Simulation summary

compound	symmetry	case	functional	remark	result	observed
MnCo2Zn	R-3m	-	MACE-MPA-0 (machine-learned potential)	not the ground state	bulk modulus 159 GPa	-
PtHf3S4Te4	P2/m	-	r2SCAN+rVV10	-	lattice constant a 6.670 Å; lattice constant b 3.753 Å; lattice constant c 12.78 Å; density 7.112 g/cm³; mean distance to the nearest neighbour 2.624 Å; β of the conventional cell 92.31 °	-
NaLiZnS2	P3m1	-	PET-OMat-S (machine-learned potential)	-	shear modulus (Hill average) 22.90 GPa; Young's modulus (Hill average) 57.65 GPa; Poisson's ratio (Hill average) 0.259; longitudinal speed of sound in a polycrystal 4.990 km/s; transverse speed of sound in a polycrystal 2.848 km/s; elastic Debye temperature 354.7 K	-
MgY2Zn2Cd2	P-1	P-1 order with 43% unlike pairs	PBEsol	-	formation energy -0.30 eV/atom	-
ordered Ba0.5Sr0.5Ge2O3	Amm2	-	SevenNet-l3i5 (machine-learned potential)	-	bulk modulus 41 GPa	-
6H-SiC	P6_3mc	+2.25% [1-100]/[11-20] shear strain	SCAN	-	onset of strong absorption (10 per μm) 5.027 eV; reflectance at 589 nm 20.50 %; refractive index at 589 nm 2.655; extinction coefficient at 589 nm 0.000; refractive index at 193 nm 3.970; extinction coefficient at 193 nm 1.247	unstrained SiC (α, 6H, P63mc): refractive index = 2.67
Cd2CoHgTe4	Pmm2	-	r2SCAN	-	hole mass (harmonic mean over directions) 0.372 m_e; largest spin moment on one atom 2.370 μB	-
austenitic GaNi2Fe	-	UUDD spin arrangement	r2SCAN	-	density of states within about 0.4 eV of the Fermi level 0.791 states/eV per atom; largest spin moment on one atom 3.056 μB; energy relative to the parallel start 113.5 meV per Fe atom	-
BN	Fmm2	+1.5% [100]/[010] shear strain	N12-SX	-	calculated band gap 4.75 eV	unstrained BN (hexagonal, P63/mmc): band gap = 6.4 eV (approximate)
PdPtMnSi	F-43m	at 4 gigapascals	PBEsol	-	density of states within about 0.2 eV of the Fermi level 0.509 states/eV per atom; mean Fermi velocity 5.462 10⁵ m/s; spin polarisation near the Fermi level -20.43 %; largest spin moment on one atom 3.519 μB	-
Zn5Cu4	I4/mmm	+2% (001) biaxial strain, out-of-plane dimension fixed	PET-MAD-S 1.6 (machine-learned potential)	doubtful: it relaxed to a cell whose proportions differ from the given one's by over 8%	energy relative to the unstrained cell 6.677 meV/atom; mean in-plane stress, positive in tension 4.024 GPa	-
In2Au3PdCa2	P3m1	at 2 gigapascals	SevenNet-l3i5 (machine-learned potential)	-	volume 22.0 Å³/atom	-
SnHf2Mg2O8	C2/m	-	GW (G0W0@r2SCAN)	-	calculated band gap 5.90 eV	-
3R-NbS2	-	at 1 gigapascals	HSE06+D3(BJ)	-	density of states within about 0.2 eV of the Fermi level 0.654 states/eV per atom; mean Fermi velocity 3.213 10⁵ m/s	-
CdS2O7	P-1	-	PET-OMat-S (machine-learned potential)	-	shear modulus (Hill average) 12.19 GPa; Young's modulus (Hill average) 31.65 GPa; Poisson's ratio (Hill average) 0.299; longitudinal speed of sound in a polycrystal 3.813 km/s; transverse speed of sound in a polycrystal 2.043 km/s; elastic Debye temperature 267.3 K	-
Ni4Ti3Ge2Si2	Immm	biaxially strained by +2% in the (001) plane	PBEsol	-	density of states within about 0.4 eV of the Fermi level 0.564 states/eV per atom; energy relative to the unstrained cell 10.52 meV/atom; mean in-plane stress, positive in tension 6.854 GPa	-
InAu3Cu3Ag	P-6m2	at 3 gigapascals	r2SCAN	-	volume 15.6 Å³/atom	-
Ir6NbTi5	Immm	-	r2SCAN	-	elastic Debye temperature 357.1 K	-
MoSi2-type PdTi2	I4/mmm	+0.75% [100]/[001] shear strain	LDA	-	density of states within about 0.2 eV of the Fermi level 0.665 states/eV per atom; mean Fermi velocity 4.001 10⁵ m/s	-
KSbF4	C2	-	mBJ	doubtful	electron effective mass 1.72 m_e	-
Ga4Ta3	Immm	-	PBEsol	-	density of states within about 0.2 eV of the Fermi level 0.494 states/eV per atom	-
CuIr6Fe	P4/mmm	under uniaxial strain of -1.2% in the [110] direction	rVV10	-	volume 14.3 Å³/atom	-
WLuCa2O6	C2/m	-	r2SCAN	-	volume 12.9 Å³/atom	-
Al2CoAu2MnTi2	P-4m2	-	r2SCAN	doubtful	density of states within about 0.2 eV of the Fermi level 0.492 states/eV per atom; spin polarisation near the Fermi level 15.86 %; largest spin moment on one atom 2.371 μB	-